## Pt [Fm-3m], free-standing 0.98 nm diameter [110] nanowire, 14 atoms per repeat
GGA-PBEsol results
remark: this method missed its lab check on elements' work functions
WF: 5.59 eV

## adsorbed CF2 on the hydroxylated (001) surface of monoclinic HfO2, with 7.6 bridging OH groups per nm², non-dissociative adsorption, θ = 0.95 nm⁻²
ωB97M-V//r2SCAN+rVV10 results
remark: not checked against measurements; at best metastable, as a reacted form is lower in r2SCAN+rVV10
adsorption energy (negative if bound): -1.32 eV

## bare Ru(0001), reaction [C4H9S]* + Ru(C6H6)(chd) → [C4H9S]Ru(C6H6)* + chd (Ru(C6H6)(chd) = (benzene)(1,3-cyclohexadiene)ruthenium) at a full inhibitor layer of butanethiol (bound by BuSH → C4H9S* + ½ H2; 5.7 per nm²), 1.57 nm² cell, gas at 10 Pa
transition-state theory on optB88-vdW//r2SCAN+rVV10 results
remark: not checked against measurements; from a constrained structure, not a true saddle; with estimated vibrations
Arrhenius activation energy at 250 °C, relative to the adsorbed state: 6.88 eV
log10 of the first-order rate constant for reaction of the adsorbed species, in s⁻¹, at 250 °C: -53.4
log10 γ (γ = reaction probability per collision) at 250 °C: -65.7

## amorphous In-Zn oxide (In:Zn = 1:1), In atom (bonded to 5 O; 2.36 Å from the defect) at an O vacancy (charge 0; the missing O was bonded to 4 In; nearest metals In at 1.9 Å, In at 2.1 Å, In at 2.2 Å, In at 2.4 Å and Zn at 3.5 Å)
r²SCAN results
remark: not checked against measurements; a learned potential made the glass; it may ionize in a larger cell; with the core hole its sign may differ
In 1s BE shift (initial state only) vs. mean In BE of the defect-free film: 0.07 eV
initial-state indium 1s core-electron binding energy minus that of the same atom without the defect: 0.27 eV

## La in place of Hf paired with a vacancy of O at the 180° domain wall on (010) in polar orthorhombic (Pca21) Hf0.5Zr0.5O2, with the tetragonal pattern reversed and the polar layers in register, which is locally Pbca, cations ordered in planes that alternate along c, charge +1, defect at (0, 0, 0) and (0.25, -0.25, 0.25) of the non-polar parent's cell, 3-fold O site, one defect per 53 Å² of wall, wall moving with oxygen crossing the cation plane
r2SCAN+rVV10 results
remark: not checked against measurements
ΔE‡ for motion of the undefected domain wall, same area of wall: 0.743 eV

## diamond cubic Si [#227], interstitial copper atom
r²SCAN results
remark: may be far off, from a poor partition
copper Bader net charge at a total defect charge of +1: 0.21 e
copper Bader net charge at a total defect charge of 0: 0.06 e

## TaI5 + N2H4 → Ta(NH2NH)I4 + HI (gas-phase protonolysis)
r2SCAN-D4//ωB97X-D3(BJ) results
remark: the same calculation in ωB97M-V missed its lab check on activation energies
enthalpy of the singlet transition state for step 1 of 2 relative to the separated reactants at 298 K: -48.5 kJ mol⁻¹

## gaseous Al(nBu)Cl2, name: butyldichloroaluminium
binary-encounter-Bethe (BEB) theory on Hartree-Fock orbitals with an ωB97M-V threshold results
remark: not checked against measurements
total electron ionization cross section at 12 eV: 0.248 Å²
total electron ionization cross section at 15 eV: 1.94 Å²
total electron ionization cross section at 20 eV: 6.40 Å²
total electron ionization cross section at 30 eV: 12.7 Å²
total electron ionization cross section at 50 eV: 17.9 Å²
total electron ionization cross section at 70 eV: 18.9 Å²